β-Si$_{3}$N$_{4}$(0001) with 6.0 NH$_{2}$/nm² and 6.0 NH/nm², band of the skeletal bend at CH bonded to two C (mixed with the C-C stretch of CH bonded to two C; the highest in wavenumber of 3 such; 2 modes per cell) at the reacting site after the step N-H* + SiPh(OMe)3 → N-SiPh(OMe)2* + MeOH, supercell cross-section 1.5 nm²; r2SCAN+rVV10 (remark: such values missed their lab check in r2SCAN+rVV10; the product may have lower forms); harmonic wavenumber (intensity-weighted mean): 1037 cm-1; harmonic wavenumber with D in place of H: 920 cm-1
(101)-oriented alpha-cristobalite SiO$_{2}$ with 4.9 Q3 Si-OH surface sites per nm², band of the symmetric Si-O stretch of O bonded to C and Si (mixed with the skeletal bend at Si bonded to C and three O; one mode per cell) at the reacting site after the step O-H* + SiPh(OMe)3 → O-SiPh(OMe)2* + MeOH, supercell cross-section 1.6 nm²; rev-vdW-DF2 (remark: such values missed their lab check in r2SCAN+rVV10; the product may have lower forms); harmonic wavenumber: 757 cm-1
pristine Ru(0001) slab, band of the bend of CH bonded to two C and Ru (mixed with the C-C stretch of CH bonded to two C and Ru; the 5th highest in wavenumber of 7 such; one mode per cell) at the reacting site after the step RuCp2 → Ru(C5H5)* + C5H5*, supercell cross-section 1.0 nm²; r2SCAN+rVV10 (remark: such values missed their lab check in r2SCAN+rVV10; the product may have lower forms); harmonic wavenumber: 956 cm-1; harmonic wavenumber with D in place of H: 746 cm-1
TiN(111), with a full layer of F in the places of the next N, band of the symmetric Ti-F stretch of F bonded to three Ti (mixed with the motion of the slab's own bonds; the lower in wavenumber of 2 such; 11 modes per cell), supercell cross-section 0.9 nm²; rev-vdW-DF2 (remark: such values missed their lab check in r2SCAN+rVV10; an idealized termination; less sure, as it couples to atoms that were held); harmonic wavenumber (intensity-weighted mean): 413 cm-1
2H-WSe$_{2}$, nearest-neighbor V$_{Se}$–P$_{Se}$ pair, 2H polytype, at the measured lattice, charge -1, C1 symmetry, local vibrational mode: the highest of 3; PBEsol; harmonic wavenumber: 367 cm-1
hydroxylated monoclinic HfO2(-111), with 2.3 terminal OH and 2.3 bridging OH per nm², band of the rock of CH3 bonded to Al and Hf (mixed with the rock of CH3 bonded to Al; 2 modes per cell) at the reacting site after the step O-H* + AlMe3 → O-AlMe2* + CH4, 1.3 nm² cell; r2SCAN+rVV10 (remark: such values missed their lab check in r2SCAN+rVV10; the product may have lower forms); harmonic wavenumber (intensity-weighted mean): 587 cm-1
4H-SiC, nearest-neighbor B$_{Si}$–B$_{Si}$ pair, 4H polytype, charge -1, C1 symmetry, local vibrational mode: the 3rd highest of 5, mostly of atoms other than the defect's B and B, in a phonon gap; r²SCAN (remark: its lab check passed, but had no case like this); harmonic wavenumber: 702 cm-1; harmonic wavenumber (¹⁰B in place of ¹¹B at both of the defect's B): 705 cm-1
a-InGaZnO$_{4}$ with 6.9 surface OH sites per nm², gain peak (mostly the antisymmetric deformation of CH3 bonded to Al) in the infrared difference spectrum (after less before, reacting groups only, field normal to the surface, 20 cm-1 line width) of the step O-H* + AlMe3 → O-AlMe2* + CH4, supercell cross-section 1.2 nm²; r2SCAN+rVV10 (remark: such values missed their lab check in r2SCAN+rVV10; one small patch, and a learned potential made the glass; the product may have lower forms); harmonic wavenumber: 1450 cm-1
Ge(100)-(2×1) with coadsorbed SH and H (one pair per dimer, all SH along one edge of the dimer row), band of the bend of GeH bonded to three Ge (8 modes per cell) at the reacting site after the step S-H* + HfCl4 → S-HfCl3* + HCl, supercell cross-section 1.3 nm²; rev-vdW-DF2 (remark: the product may have lower forms); harmonic wavenumber (intensity-weighted mean): 517 cm-1
cubic Y2O3 (space group Ia-3), Al on Y's site, charge +1, C1 but nearly C2 symmetry, local vibrational mode: the only one, mainly a stretch of O-Al; PBEsol at r2SCAN's lattice (remark: its lab check passed, but had no case like this; may lie within the host's longitudinal optical band); harmonic wavenumber: 595 cm-1
monoclinic ZrO$_{2}$, nearest-neighbor Y$_{Zr}$–N$_{O}$ pair, charge +4, at a 3-fold site of O, C1 symmetry, local vibrational mode: the highest of 3, mainly a stretch of O-N; r²SCAN (remark: its lab check passed, but had no case like this; the structure may be metastable in r2SCAN); harmonic wavenumber: 1339 cm-1; harmonic wavenumber (¹⁵N in place of ¹⁴N at the defect's N): 1314 cm-1; harmonic wavenumber (¹⁸O in place of ¹⁶O at an O 1.25 Å from the defect's N): 1309 cm-1
pristine Mo(110) slab, band of the skeletal bend at CH bonded to two C and Co (mixed with the antisymmetric Co-C stretch of CH bonded to two C and Co; 2 modes per cell) at the reacting site after the step CoCp(CO)2 → Co(C5H5)(CO)* + CO*, supercell cross-section 1.1 nm²; rev-vdW-DF2 (remark: such values missed their lab check in r2SCAN+rVV10; the product may have lower forms); harmonic wavenumber (intensity-weighted mean): 567 cm-1
wurtzite GaN (space group No. 186), nearest-neighbor V$_{N}$–B$_{Ga}$ pair, charge +1, C3v symmetry, local vibrational mode: the highest of 5, 2-fold degenerate; HSE06 at r2SCAN's lattice; harmonic wavenumber: 948 cm-1
alpha-Al$_{2}$O$_{3}$, nearest-neighbor Cu$_{i}$–C$_{O}$ pair, charge 0, C1 symmetry, local vibrational mode: the 2nd highest of 2; r²SCAN (remark: its lab check passed, but had no case like this; may lie within the host's longitudinal optical band); harmonic wavenumber: 894 cm-1
bare Rh(111), band of the Mo-O stretch of O bonded to Mo (one mode per cell) at the reacting site after the step MoO2Cl* → MoO2* + Cl* (earlier: MoO2Cl2 dissociates at its bond to Cl), 1.0 nm² cell; rev-vdW-DF2 (remark: such values missed their lab check in r2SCAN+rVV10; the product may have lower forms); harmonic wavenumber: 944 cm-1
C (space group Fd-3m), Al on C's site next to N on C's site, charge -2, Cs symmetry, local vibrational mode: the only one; r²SCAN; harmonic wavenumber: 1484 cm-1; harmonic wavenumber (96-site cell, one k-point): 1526 cm-1; harmonic wavenumber (¹⁵N in place of ¹⁴N at the defect's N): 1459 cm-1
rutile GeO$_{2}$ (space group No. 136), nearest-neighbor H$_{i}$–N$_{O}$ pair, charge +1, Cs symmetry, local vibrational mode: the 2nd highest of 3, a bend or wag of H across its bond to O; HSE06 at r2SCAN's lattice; harmonic wavenumber: 1271 cm-1
zinc-blende ZnS(110), with one H2S for each top Zn, a third of them split into SH and H, band of the free S-H stretch of hydrogen-bonded SH2 bonded to Zn (one mode per cell) at the reacting site after the step S-H* + HfCl4 → S-HfCl3* + HCl, 1.2 nm² cell; r2SCAN+rVV10 (remark: the product may have lower forms); harmonic wavenumber: 2614 cm-1; harmonic wavenumber with D in place of H: 1876 cm-1
AlN(10-10) with all Al on-top sites singly occupied by NH$_{2}$ and all N on-top sites by H, band of the bend of NH bonded to Al and Hf (mixed with the Hf-N stretch of NH bonded to Al and Hf; the higher in wavenumber of 2 such; one mode per cell) at the reacting site after the step N-H* + HfCl4 → N-HfCl3* + HCl, supercell cross-section 0.9 nm²; HSE06-D3(BJ) (remark: the product may have lower forms); harmonic wavenumber: 996 cm-1
clean Si$_{0.5}$Ge$_{0.5}$(001) with the 2×1 reconstruction, band of the antisymmetric B-H stretch of BH2 bonded to Si (one mode per cell) at the reacting site after the step BH3(g) → BH2* + H* (at the two atoms of one dimer (bare Si and bare Si)), supercell cross-section 2.5 nm²; r2SCAN+rVV10 (remark: the product may have lower forms); harmonic wavenumber: 2651 cm-1; anharmonic wavenumber (Morse estimate): 2550 cm-1; harmonic wavenumber with D in place of H: 1983 cm-1
molybdenite (MoS$_{2}$) (space group No. 194), nearest-neighbor H$_{i}$–Cl$_{S}$ pair, 2H polytype, at the measured lattice, charge -1, Cs symmetry, local vibrational mode: the highest of 4, mainly a stretch of Mo-H; r²SCAN; harmonic wavenumber: 1340 cm-1; harmonic wavenumber (72-site cell, one k-point): 1312 cm-1; harmonic wavenumber (D in place of the defect's H): 955 cm-1
bare Al(111), band of the symmetric N-C stretch of CH3 bonded to N (one mode per cell) at the reacting site after the step SiMe3* → SiMe2* + Me* (earlier: SiMe3(NMe2) dissociates at its bond to NMe2), 1.1 nm² cell; rev-vdW-DF2 (remark: such values missed their lab check in r2SCAN+rVV10; the product may have lower forms); harmonic wavenumber: 877 cm-1
otherwise H-terminated Si(111), gain peak (mostly the symmetric Si-H stretch of SiH2 bonded to Cl and Si) in the infrared difference spectrum (after less before, reacting groups only, field normal to the surface, 20 cm-1 line width) of the step SiH2Cl2(g) → SiH2Cl* + Cl* (at two neighbouring top atoms (bare Si and bare Si)), supercell cross-section 1.2 nm²; r2SCAN+rVV10 (remark: the product may have lower forms); harmonic wavenumber: 2206 cm-1